With DD-PBE0 on HSE06 geometries, we obtain for the N(O)–Ta(Hf) complex in monoclinic HfO2 (charge -1, spin 1/2, on the O site with 4 Hf at a mean 2.20 Å, about C1 symmetry, nucleus: O with 2 Hf at 2.03 to 2.12 Å and 1 Ta at 2.09 Å, 2.09 Å from the atom with the most spin) (remark: the sign means little, as η is near 1) a quadrupole coupling eQVzz/h of ¹⁷O of -1.38 MHz. With DD-PBE0 on HSE06 geometries, we obtain for a Sr(Ga) center in monoclinic Ga2O3 (charge +1, spin 1, on the Ga site with 6 O at a mean 2.00 Å, about Cs symmetry, nucleus: O with 3 Ga at 1.87 to 2.08 Å, 2.36 Å from the atom with the most spin, mean of 2 alike) (remark: a lower, rearranged state exists; the sign means little, as η is near 1) a quadrupole coupling eQVzz/h of ¹⁷O of 3.29 MHz.